{"compound": "B2 RuZr", "space_group": "Pm3̄m", "system": "+1.2% isotropic strain within the (001) plane", "method": "r2SCAN meta-GGA", "min. optical phonon freq. at Γ (imag. as negative) [cm-1]": 179.4}
{"compound": "S₃Sb₂Sc₂SeTe₂", "system": "ultrathin sheet", "method": "PET-OMat-S (machine-learned potential)", "min. optical phonon freq. at Γ (imag. as negative) [cm-1]": 48.01}
{"compound": "AlAs₃GaIn", "space_group": "Cm", "method": "SevenNet-0 (machine-learned potential)", "min. optical phonon freq. at Γ (imag. as negative) [cm-1]": 66.32}
{"compound": "FeTeSe", "space_group": "Pmn21", "system": "-1.5% uniaxial strain along [010]", "method": "PET-OMat-S (machine-learned potential)", "min. optical phonon freq. at Γ (imag. as negative) [cm-1]": 115.3}
{"compound": "CdSeTe₃Zn₃", "space_group": "P3m1", "system": "pressure: 3 GPa", "method": "GGA-PBEsol", "min. optical phonon freq. at Γ (imag. as negative) [cm-1]": 22.46}
{"compound": "ordered AlP₀.₅As₀.₅", "space_group": "Cm", "method": "GFN1-xTB (tight binding)", "min. optical phonon freq. at Γ (imag. as negative) [cm-1]": 58.04}
{"compound": "hcp Ru", "space_group": "P63/mmc", "method": "GGA-PBE", "min. optical phonon freq. at Γ (imag. as negative) [cm-1]": 191.4}
{"compound": "AlGa₂In₂Sb₅", "space_group": "R3m", "system": "+0.75% isotropic strain within the (0001) plane", "method": "r2SCAN meta-GGA", "min. optical phonon freq. at Γ (imag. as negative) [cm-1]": 28.89}
{"compound": "Al₂In₄P₃Sb₃", "space_group": "P3m1", "method": "MACE-MPA-0 (machine-learned potential)", "min. optical phonon freq. at Γ (imag. as negative) [cm-1]": 25.86}
{"compound": "O₉SnSr₃Ti₂", "space_group": "Cmmm", "method": "MACE-MPA-0 (machine-learned potential)", "min. optical phonon freq. at Γ (imag. as negative) [cm-1]": -175.2}
{"compound": "rutile SnO2", "space_group": "P42/mnm", "system": "-2% biaxial strain in the (110) plane", "method": "AM05", "min. optical phonon freq. at Γ (imag. as negative) [cm-1]": 69.88}
{"compound": "MgNa₂Sn", "space_group": "P6₃/mmc", "system": "uniaxially strained by -1% along [0001]", "method": "WC", "min. optical phonon freq. at Γ (imag. as negative) [cm-1]": 54.93}
{"compound": "ordered ZnTe₀.₂₅Se₀.₇₅", "space_group": "P4̄3m", "method": "PET-OMAD-S (machine-learned potential)", "min. optical phonon freq. at Γ (imag. as negative) [cm-1]": 60.49}
{"compound": "AsGa₃Sb₂", "space_group": "I4̄m2", "system": "same cell size and shape as In₃AsSb₂", "method": "PET-MAD-S 1.6 (machine-learned potential)", "min. optical phonon freq. at Γ (imag. as negative) [cm-1]": 65.50}
{"compound": "Rb2BiNbO6", "space_group": "Fm-3m", "method": "PET-OMAD-S (machine-learned potential)", "min. optical phonon freq. at Γ (imag. as negative) [cm-1]": 123.7}
{"compound": "MoSe₂Te₂W", "space_group": "P3m1", "system": "+0.75% isotropic strain within the (0001) plane", "method": "r²SCAN+rVV10", "min. optical phonon freq. at Γ (imag. as negative) [cm-1]": 14.91}
{"compound": "InTaO4", "space_group": "I41/amd", "method": "GGA-PBEsol", "min. optical phonon freq. at Γ (imag. as negative) [cm-1]": -73.14}
{"compound": "ordered Hf₀.₅Zr₀.₅S₂", "space_group": "P3̄m1", "system": "+4.5% biaxial (0001) strain at constant perpendicular cell length", "method": "DFT-LDA", "min. optical phonon freq. at Γ (imag. as negative) [cm-1]": 23.42}
{"compound": "Ag₃I₄Na", "space_group": "P4̄3m", "method": "GGA-PBEsol", "min. optical phonon freq. at Γ (imag. as negative) [cm-1]": 24.42, "ε∞ (isotropic average)": 4.560}
{"compound": "fluorite-type PtGa2", "space_group": "Fm-3m", "method": "MACE-MPA-0 (machine-learned potential)", "min. optical phonon freq. at Γ (imag. as negative) [cm-1]": 145.6}
{"compound": "Ga3P2As", "space_group": "P3m1", "method": "PBEsol+D3(BJ)-ATM", "min. optical phonon freq. at Γ (imag. as negative) [cm-1]": 59.82}
{"compound": "epsilon-InSe", "space_group": "P-6m2", "system": "-3% biaxial strain in the (0001) plane", "method": "PET-OMAD-S+D3(BJ) (machine-learned potential)", "min. optical phonon freq. at Γ (imag. as negative) [cm-1]": 16.60}
{"compound": "ordered Ga₀.₇₅In₀.₂₅Sb", "space_group": "P4̄3m", "method": "GGA-PBEsol", "remark": "doubtful", "min. optical phonon freq. at Γ (imag. as negative) [cm-1]": 41.14}
{"compound": "Y2Ni2O3S3", "space_group": "P-4m2", "method": "CHGNet 0.3.0 (machine-learned potential)", "min. optical phonon freq. at Γ (imag. as negative) [cm-1]": -86.92}